Simulation summary

Li₂O₅V₃ (#76) by r²SCAN+U -> net magnetic moment 0.00 μB per atom